DFT-PBEsol predicts that Ca-substituted polar orthorhombic HfO<sub>2</sub> with Ca on 3.12% of cation sites and 1.56% of the O sites vacant to compensate it (epitaxially strained to the (111) plane of the polar phase at +3% biaxial strain, in its own lowest-energy orientation, single Hf<sub>31</sub>CaO<sub>63</sub> SQS) (remark: not checked against measurements) has a smallest of the three pseudocubic lattice parameters of 5.086 Å, a second-longest pseudocubic lattice parameter of 5.105 Å and a pseudocubic long-axis length of 5.299 Å.
DFT (LDA) predicts that the antipolar Pbca phase of ZrO<sub>2</sub> with 6.25% Ge substitution on the cation sublattice (epitaxially strained to the (111) plane of the polar phase at +3% biaxial strain, in its own lowest-energy orientation, single Zr<sub>30</sub>Ge<sub>2</sub>O<sub>64</sub> SQS) (remark: not checked against measurements) has a smallest of the three pseudocubic lattice parameters of 5.054 Å, a second-longest pseudocubic lattice parameter of 5.131 Å and a pseudocubic long-axis length of 5.207 Å.
DFT-r2SCAN gives Gd+Nb co-substituted ZrO<sub>2</sub> with the tetragonal P42/nmc structure (cation-site fractions: 6.25% Gd, 6.25% Nb) (unstressed, disorder represented by a single Zr<sub>28</sub>Gd<sub>2</sub>Nb<sub>2</sub>O<sub>64</sub> quasirandom cell) (remark: not checked against measurements) a smallest of the three pseudocubic lattice parameters of 5.106 Å, a second-longest pseudocubic lattice parameter of 5.119 Å and a pseudocubic long-axis length of 5.237 Å.
DFT-PBEsol gives monoclinic P21/c HfO<sub>2</sub> with 9.38% cation-site Sr doping and 4.69% of O sites vacant for charge compensation (unstressed, disorder represented by a single Hf<sub>29</sub>Sr<sub>3</sub>O<sub>61</sub> quasirandom cell) (remark: not checked against measurements) a smallest of the three pseudocubic lattice parameters of 5.156 Å, a second-longest pseudocubic lattice parameter of 5.187 Å and a pseudocubic long-axis length of 5.320 Å.
r2SCAN+rVV10 gives monoclinic (P21/c) HfO2 with Y on 3.12% of the cation sites, Sc on 3.12% of the cation sites and compensating vacancies on 1.56% of the O sites (stress-free, one quasi-random Hf30YScO63 cell) (remark: not checked against measurements) a smallest of the three pseudocubic lattice parameters of 5.107 Å, a second-longest pseudocubic lattice parameter of 5.189 Å and a pseudocubic long-axis length of 5.264 Å.
DFT-r2SCAN gives Pbca HfO<sub>2</sub> doped with V on 12.5% of cation sites, charge-compensated by vacancies on 3.12% of cation sites (unstressed, disorder represented by a single Hf<sub>27</sub>V<sub>4</sub>O<sub>64</sub> quasirandom cell) (remark: not checked against measurements) a smallest of the three pseudocubic lattice parameters of 4.961 Å, a second-longest pseudocubic lattice parameter of 5.056 Å and a pseudocubic long-axis length of 5.205 Å.
r2SCAN+rVV10 predicts that the antipolar Pbca phase of ZrO<sub>2</sub> with Y and Nb substituted on 6.25% and 6.25% of the cation sites, respectively (unstressed, disorder represented by a single Zr<sub>28</sub>Y<sub>2</sub>Nb<sub>2</sub>O<sub>64</sub> quasirandom cell) (remark: not checked against measurements) has a smallest of the three pseudocubic lattice parameters of 5.040 Å, a second-longest pseudocubic lattice parameter of 5.092 Å and a pseudocubic long-axis length of 5.262 Å.
DFT (LDA) predicts that monoclinic P21/c Hf<sub>0.5</sub>Zr<sub>0.5</sub>O<sub>2</sub> with 3.12% cation-site Ca doping and 1.56% of O sites vacant for charge compensation (epitaxially strained to the (001) plane of the polar phase at +2% biaxial strain, in its own lowest-energy orientation, single Zr<sub>16</sub>Hf<sub>15</sub>CaO<sub>63</sub> SQS) (remark: not checked against measurements) has a smallest of the three pseudocubic lattice parameters of 5.101 Å, a second-longest pseudocubic lattice parameter of 5.102 Å and a pseudocubic long-axis length of 5.303 Å.
DFT-r2SCAN gives monoclinic (P21/c) ZrO<sub>2</sub> with La on 6.25% and Y on 6.25% of cation sites and compensating vacancies on 3.12% of O sites (unstressed, disorder represented by a single Zr<sub>28</sub>La<sub>2</sub>Y<sub>2</sub>O<sub>62</sub> quasirandom cell) (remark: not checked against measurements) a smallest of the three pseudocubic lattice parameters of 5.199 Å, a second-longest pseudocubic lattice parameter of 5.261 Å and a pseudocubic long-axis length of 5.346 Å.
DFT (LDA) gives orthorhombic antipolar HfO<sub>2</sub> (space group No. 61, Pbca) containing strontium on 3.12% of its cation sites and charge-balancing oxygen vacancies on 1.56% of its O sites (epitaxially strained to the (001) plane of the polar phase at +1% biaxial strain, in its own lowest-energy orientation, single Hf<sub>31</sub>SrO<sub>63</sub> SQS) (remark: not checked against measurements) a smallest of the three pseudocubic lattice parameters of 4.927 Å, a second-longest pseudocubic lattice parameter of 5.032 Å and a pseudocubic long-axis length of 5.245 Å.
DFT (LDA) predicts that Ce-substituted HfO<sub>2</sub> (monoclinic, P21/c) with a Ce cation fraction of 12.5% (epitaxially strained to the (001) plane of the polar phase at +2% biaxial strain, in its own lowest-energy orientation, single Hf<sub>28</sub>Ce<sub>4</sub>O<sub>64</sub> SQS) (remark: not checked against measurements) has a smallest of the three pseudocubic lattice parameters of 5.131 Å, a second-longest pseudocubic lattice parameter of 5.133 Å and a pseudocubic long-axis length of 5.322 Å.
DFT (LDA) gives P42/nmc tetragonal HfO<sub>2</sub>, Lu on 12.5% of cation sites, compensating O vacancies on 3.12% of O sites (unstressed, disorder represented by a single Hf<sub>28</sub>Lu<sub>4</sub>O<sub>62</sub> quasirandom cell) (remark: not checked against measurements) a smallest of the three pseudocubic lattice parameters of 5.031 Å, a second-longest pseudocubic lattice parameter of 5.033 Å and a pseudocubic long-axis length of 5.066 Å.
r2SCAN+rVV10 predicts that the tetragonal polymorph of HfO<sub>2</sub> (P42/nmc) with silicon replacing 9.38% of the host cations (unstressed, disorder represented by a single Hf<sub>29</sub>Si<sub>3</sub>O<sub>64</sub> quasirandom cell) (remark: not checked against measurements; the tetragonal cell is distorted, and is tetragonal only on average) has a smallest of the three pseudocubic lattice parameters of 5.009 Å, a second-longest pseudocubic lattice parameter of 5.017 Å and a pseudocubic long-axis length of 5.218 Å.
DFT-PBEsol predicts that antipolar orthorhombic (Pbca) ZrO2 with Ca on 3.12% of the cation sites and Mo on 3.12% of the cation sites (stress-free, one quasi-random Zr30CaMoO64 cell) (remark: not checked against measurements) has a smallest of the three pseudocubic lattice parameters of 5.024 Å, a second-longest pseudocubic lattice parameter of 5.077 Å and a pseudocubic long-axis length of 5.247 Å.
DFT (LDA) gives tetragonal (P42/nmc) Hf<sub>0.5</sub>Zr<sub>0.5</sub>O<sub>2</sub> co-doped with Y on 6.25% and Ge on 3.12% of the cation sites, with compensating vacancies on 1.56% of the O sites (unstressed, disorder represented by a single Zr<sub>15</sub>Hf<sub>14</sub>Y<sub>2</sub>GeO<sub>63</sub> quasirandom cell) (remark: not checked against measurements) a smallest of the three pseudocubic lattice parameters of 5.037 Å, a second-longest pseudocubic lattice parameter of 5.038 Å and a pseudocubic long-axis length of 5.084 Å.
DFT-HSE06 predicts that monoclinic (P21/c) Hf0.5Zr0.5O2 with C on 3.12% of the cation sites (stress-free, one quasi-random Zr16Hf15CO64 cell) (remark: not checked against measurements) has a smallest of the three pseudocubic lattice parameters of 5.153 Å, a second-longest pseudocubic lattice parameter of 5.175 Å and a pseudocubic long-axis length of 5.319 Å.
DFT-PBEsol predicts that P42/nmc tetragonal Hf<sub>0.5</sub>Zr<sub>0.5</sub>O<sub>2</sub>, La on 6.25% of cation sites, compensating O vacancies on 1.56% of O sites (epitaxially strained to the (001) plane of the polar phase at -1% biaxial strain, in its own lowest-energy orientation, single Hf<sub>15</sub>Zr<sub>15</sub>La<sub>2</sub>O<sub>63</sub> SQS) (remark: not checked against measurements; the tetragonal cell is distorted, and is tetragonal only on average) has a smallest of the three pseudocubic lattice parameters of 5.010 Å, a second-longest pseudocubic lattice parameter of 5.121 Å and a pseudocubic long-axis length of 5.219 Å.
DFT (LDA) gives orthorhombic antipolar ZrO<sub>2</sub> (space group No. 61, Pbca) containing yttrium on 6.25% of its cation sites and charge-balancing oxygen vacancies on 1.56% of its O sites (epitaxially strained to the (001) plane of the polar phase at 0% biaxial strain, in its own lowest-energy orientation, single Zr<sub>30</sub>Y<sub>2</sub>O<sub>63</sub> SQS) (remark: not checked against measurements) a smallest of the three pseudocubic lattice parameters of 5.013 Å, a second-longest pseudocubic lattice parameter of 5.032 Å and a pseudocubic long-axis length of 5.220 Å.
DFT-PBEsol gives monoclinic P21/c HfO<sub>2</sub> with 9.38% cation-site Co doping and 4.69% of O sites vacant for charge compensation (unstressed, disorder represented by a single Hf<sub>29</sub>Co<sub>3</sub>O<sub>61</sub> quasirandom cell) (remark: not checked against measurements) a smallest of the three pseudocubic lattice parameters of 5.105 Å, a second-longest pseudocubic lattice parameter of 5.124 Å and a pseudocubic long-axis length of 5.273 Å.
DFT (LDA) predicts that Mg-substituted polar orthorhombic Hf<sub>0.5</sub>Zr<sub>0.5</sub>O<sub>2</sub> with Mg on 3.12% of cation sites and 1.56% of the O sites vacant to compensate it (epitaxially strained to the (001) plane of the polar phase at 0% biaxial strain, in its own lowest-energy orientation, single Zr<sub>16</sub>Hf<sub>15</sub>MgO<sub>63</sub> SQS) (remark: not checked against measurements) has a smallest of the three pseudocubic lattice parameters of 4.996 Å, a second-longest pseudocubic lattice parameter of 5.026 Å and a pseudocubic long-axis length of 5.188 Å.
DFT-r2SCAN predicts that orthorhombic antipolar Hf<sub>0.5</sub>Zr<sub>0.5</sub>O<sub>2</sub> (space group No. 61, Pbca) containing erbium on 18.8% of its cation sites and charge-balancing oxygen vacancies on 4.69% of its O sites (unstressed, disorder represented by a single Hf<sub>13</sub>Zr<sub>13</sub>Er<sub>6</sub>O<sub>61</sub> quasirandom cell) (remark: not checked against measurements; the antipolar phase is strongly distorted; a more distorted form of the stress-free antipolar phase is lower) has a smallest of the three pseudocubic lattice parameters of 5.106 Å, a second-longest pseudocubic lattice parameter of 5.153 Å and a pseudocubic long-axis length of 5.227 Å.
DFT (LDA) predicts that tetragonal (P42/nmc) HfO2 with Be on 3.12% of the cation sites and compensating vacancies on 1.56% of the O sites (clamped to the polar phase's (111) plane at +2% biaxial strain, in its own lowest orientation, one quasi-random Hf31BeO63 cell) (remark: not checked against measurements; the tetragonal cell is distorted, and is tetragonal only on average) has a smallest of the three pseudocubic lattice parameters of 5.013 Å, a second-longest pseudocubic lattice parameter of 5.064 Å and a pseudocubic long-axis length of 5.123 Å.
DFT-PBEsol gives P42/nmc tetragonal ZrO<sub>2</sub>, Gd on 6.25% of cation sites, compensating O vacancies on 1.56% of O sites (epitaxially strained to the (111) plane of the polar phase at -1% biaxial strain, in its own lowest-energy orientation, single Zr<sub>30</sub>Gd<sub>2</sub>O<sub>63</sub> SQS) (remark: not checked against measurements) a smallest of the three pseudocubic lattice parameters of 5.074 Å, a second-longest pseudocubic lattice parameter of 5.087 Å and a pseudocubic long-axis length of 5.170 Å.
DFT-PBEsol gives Al-substituted polar orthorhombic HfO<sub>2</sub> with Al on 6.25% of cation sites and 1.56% of the O sites vacant to compensate it (epitaxially strained to the (111) plane of the polar phase at +1% biaxial strain, in its own lowest-energy orientation, single Hf<sub>30</sub>Al<sub>2</sub>O<sub>63</sub> SQS) (remark: not checked against measurements) a smallest of the three pseudocubic lattice parameters of 5.009 Å, a second-longest pseudocubic lattice parameter of 5.038 Å and a pseudocubic long-axis length of 5.247 Å.
DFT-PBEsol predicts that the antipolar Pbca phase of HfO<sub>2</sub> with 6.25% Ti substitution on the cation sublattice (epitaxially strained to the (001) plane of the polar phase at -3% biaxial strain, in its own lowest-energy orientation, single Hf<sub>30</sub>Ti<sub>2</sub>O<sub>64</sub> SQS) (remark: not checked against measurements) has a smallest of the three pseudocubic lattice parameters of 4.849 Å, a second-longest pseudocubic lattice parameter of 5.062 Å and a pseudocubic long-axis length of 5.243 Å.
r2SCAN+rVV10 gives Si-substituted ZrO<sub>2</sub> (monoclinic, P21/c) with a Si cation fraction of 6.25% (unstressed, disorder represented by a single Zr<sub>30</sub>Si<sub>2</sub>O<sub>64</sub> quasirandom cell) (remark: not checked against measurements) a smallest of the three pseudocubic lattice parameters of 5.140 Å, a second-longest pseudocubic lattice parameter of 5.173 Å and a pseudocubic long-axis length of 5.364 Å.
DFT-r2SCAN predicts that monoclinic P21/c HfO<sub>2</sub> with 6.25% cation-site Pb doping and 3.12% of O sites vacant for charge compensation (unstressed, disorder represented by a single Hf<sub>30</sub>Pb<sub>2</sub>O<sub>62</sub> quasirandom cell) (remark: not checked against measurements) has a smallest of the three pseudocubic lattice parameters of 5.119 Å, a second-longest pseudocubic lattice parameter of 5.179 Å and a pseudocubic long-axis length of 5.329 Å.
DFT-PBEsol gives ZrO<sub>2</sub>, tetragonal, S.G. P42/nmc (ε<sub>xx</sub> = ε<sub>yy</sub> = 0% referred to the polar phase's (011) plane, this phase's own lowest-energy orientation) (remark: not checked against measurements) a smallest of the three pseudocubic lattice parameters of 5.061 Å, a second-longest pseudocubic lattice parameter of 5.061 Å and a pseudocubic long-axis length of 5.257 Å.
DFT-r2SCAN predicts that monoclinic P21/c Hf<sub>0.5</sub>Zr<sub>0.5</sub>O<sub>2</sub> with 3.12% cation-site Cd doping and 1.56% of O sites vacant for charge compensation (unstressed, disorder represented by a single Zr<sub>16</sub>Hf<sub>15</sub>CdO<sub>63</sub> quasirandom cell) (remark: not checked against measurements) has a smallest of the three pseudocubic lattice parameters of 5.144 Å, a second-longest pseudocubic lattice parameter of 5.204 Å and a pseudocubic long-axis length of 5.323 Å.
r2SCAN+rVV10 predicts that monoclinic P21/c ZrO<sub>2</sub> with 6.25% cation-site Sc doping and 1.56% of O sites vacant for charge compensation (epitaxially strained to the (111) plane of the polar phase at +2% biaxial strain, in its own lowest-energy orientation, single Zr<sub>30</sub>Sc<sub>2</sub>O<sub>63</sub> SQS) (remark: not checked against measurements) has a smallest of the three pseudocubic lattice parameters of 4.980 Å, a second-longest pseudocubic lattice parameter of 5.132 Å and a pseudocubic long-axis length of 5.338 Å.
DFT-PBEsol gives P42/nmc tetragonal HfO<sub>2</sub>, Y on 6.25% of cation sites, compensating O vacancies on 1.56% of O sites (epitaxially strained to the (001) plane of the polar phase at +1% biaxial strain, in its own lowest-energy orientation, single Hf<sub>30</sub>Y<sub>2</sub>O<sub>63</sub> SQS) (remark: not checked against measurements; the tetragonal cell is distorted, and is tetragonal only on average) a smallest of the three pseudocubic lattice parameters of 5.083 Å, a second-longest pseudocubic lattice parameter of 5.093 Å and a pseudocubic long-axis length of 5.293 Å.
DFT-r2SCAN predicts that P42/nmc tetragonal HfO<sub>2</sub>, Mn on 9.38% of cation sites, compensating O vacancies on 4.69% of O sites (unstressed, disorder represented by a single Hf<sub>29</sub>Mn<sub>3</sub>O<sub>61</sub> quasirandom cell) (remark: not checked against measurements; the tetragonal cell is distorted, and is tetragonal only on average) has a smallest of the three pseudocubic lattice parameters of 5.083 Å, a second-longest pseudocubic lattice parameter of 5.092 Å and a pseudocubic long-axis length of 5.092 Å.